Calculated properties

## clean GaSb(110) surface, etch step *Ga + *SbH2 + HBr(g) → *Ga-Br + SbH3(g) (HBr turning SbH2 into SbH3; once the site has reacted with 2 HBr), 1.58 nm² supercell
RPBE//r²SCAN+rVV10 results
remark: not checked against measurements; a better way to the gas may need less
desorption energy of the gaseous product: -0.30 eV

## bare zinc-blende ZnS(110), etch step *SH + *SH → *S + H2S(g) (H2S forming from SH and a neighbouring SH; once the site has reacted with 2 HBr), 1.22 nm² cell
RPBE//r²SCAN+rVV10 results
remark: not checked against measurements; a better way to the gas may need less
desorption energy of the gaseous product: 0.43 eV

## bare α-quartz SiO2(0001) closed by siloxane bridges, etch step (*O)2SiF2 + HF(g) + HF(g) → (*O)SiF3 + *OH + HF(g) (HF breaking the Si-O back bond, with a second HF as the proton's relay; once the site has reacted with 2 HF), 1.44 nm² supercell
HSE06-D3(BJ)//r²SCAN+rVV10 with a ωB97M-V cluster correction results
remark: not checked against measurements; a better way to the gas may need less
desorption energy of the gaseous product: 0.33 eV

## Ru(10-10) at a terrace loading of 1.1 F/nm², etch step *RuF3 + *F → RuF4(g) (the Ru is an adatom, and takes F from the terrace), surface unit cell of 0.92 nm²
r²SCAN+rVV10 results
remark: not checked against measurements; r2SCAN+rVV10's magnetism here may be an artefact; the open-shell product is less sure
desorption energy of the gaseous product: 5.42 eV
desorption energy of the gaseous product (from its lowest adsorbed form found): 5.59 eV

## clean In0.5Ga0.5As(110) surface, etch step *AsH2 + *AsH → *As + AsH3(g) (AsH3 forming from AsH2 and a neighbouring AsH; once the site has reacted with 3 HBr), 1.46 nm² supercell
HSE06-D3(BJ)//r²SCAN+rVV10 results
remark: not checked against measurements; a better way to the gas may need less; the alloy is an ordered stand-in; the product's form varies between like surfaces
desorption energy of the gaseous product: 1.12 eV

## hydroxylated α-Al2O3(0001) surface bearing 15.3 bridging OH per nm², reaction O-H* + Sn(tBu)(NMe2)3 → O-Sn(tBu)(NMe2)2* + HNMe2 (first ligand exchange), 1.37 nm² surface cell
rev-vdW-DF2//r²SCAN+rVV10 results
remark: not checked against measurements; includes a rearrangement after desorption; other bonds change too
desorption energy of the gaseous product: -0.85 eV

## bare Al(111) surface, reaction F* + BF2* → BF3 (ligand's removal by a reducing agent's fragment; following BF3 → BF2* + F*; the grafted B is bonded to one Al of the surface), surface cell area 1.10 nm²
rev-vdW-DF2//r²SCAN+rVV10 results
remark: not checked against measurements; includes a rearrangement after desorption
desorption energy of the gaseous product: -0.11 eV

## clean rutile GeO2(110) surface, etch step *OH + *OH → *O + H2O(g) (H2O forming from OH and a neighbouring OH; once the site has reacted with 2 HCl), 1.07 nm² supercell
RPBE//r²SCAN+rVV10 results
remark: not checked against measurements; a better way to the gas may need less; sensitive to the slab's thickness
desorption energy of the gaseous product: 0.83 eV

## bare rutile TiO2(110), etch step *OH + *OH → *O + H2O(g) (H2O forming from OH and a neighbouring OH; once the site has reacted with 2 HCl), 1.15 nm² cell
RPBE//r²SCAN+rVV10 results
remark: not checked against measurements; a better way to the gas may need less; sensitive to the slab's thickness
desorption energy of the gaseous product: 0.75 eV

## β-Si3N4(0001) with 6.0 NH2 and 6.0 NH per nm², reaction N-Ta(NH2)2(NMe2)2* + NH3 → N-Ta(NH2)3(NMe2)* + HNMe2 (co-reactant's ligand exchange; following N-H* + Ta(NMe2)5 → N-Ta(NMe2)4* + HNMe2 and then N-Ta(NMe2)4* + NH3 → N-Ta(NH2)(NMe2)3* + HNMe2 and then N-Ta(NH2)(NMe2)3* + NH3 → N-Ta(NH2)2(NMe2)2* + HNMe2; the grafted Ta is bonded to one NH of the surface), 1.50 nm² cell
HSE06-D3(BJ)//r²SCAN+rVV10 results
remark: not checked against measurements; includes a rearrangement after desorption
desorption energy of the gaseous product: -0.16 eV

## 5-fold site of α-AlF3(01-12), ligand transfer F* + SiHCl(CH3)2 → H* + SiFCl(CH3)2, which hands H to a top Al atom (originally bonded to 5 F), surface unit cell of 1.92 nm²
HSE06-D3(BJ)//r²SCAN+rVV10 results
remark: not checked against measurements; includes a rearrangement after desorption
desorption energy of the gaseous product: -0.20 eV

## GaN(0001) with three Cl for every four top Ga atoms, ligand transfer Cl* + Hacac → acac* + HCl, which hands acac to a top Ga atom (originally bonded to 3 N and 2 Cl), surface unit cell of 1.05 nm²
HSE06-D3(BJ)//r²SCAN+rVV10 results
remark: not checked against measurements; includes a rearrangement after desorption; other bonds change too; the polar slab has an unscreened field
desorption energy of the gaseous product: -0.17 eV

## hydroxylated β-Ga2O3(010), with 5.8 terminal OH and 5.8 bridging OH per nm², etch step *Ga + *OH + HBr(g) → *Ga-Br + H2O(g) (HBr turning OH into H2O), 1.37 nm² cell
HSE06-D3(BJ)//r²SCAN+rVV10 results
remark: not checked against measurements; a better way to the gas may need less
desorption energy of the gaseous product: 1.25 eV

## hydroxylated rutile-SnO2(110) carrying 4.7 terminal OH nm⁻² and 4.7 bridging OH nm⁻², reaction O-Ga(NMe2)2* + H2O → O-Ga(NMe2)(OH)* + HNMe2 (co-reactant's ligand exchange; following O-H* + Ga(NMe2)3 → O-Ga(NMe2)2* + HNMe2; the grafted Ga is bonded to one O and one OH of the surface), surface cell area 1.29 nm²
rev-vdW-DF2//r²SCAN+rVV10 results
remark: not checked against measurements; sensitive to the slab's thickness; the reference surface relaxed to a lower form; the starting surface has a lower form; the surface rearranged as it relaxed
desorption energy of the gaseous product: 1.81 eV

## (100) face of ZnCl2 in the δ phase, ligand transfer Cl* + Sn(acac)2 → acac* + SnCl(acac), which hands acac to a top Zn atom (originally bonded to 4 Cl), surface unit cell of 1.82 nm²
HSE06-D3(BJ)//r²SCAN+rVV10 results
remark: not checked against measurements; includes a rearrangement after desorption; the product has a lower form
desorption energy of the gaseous product: 0.08 eV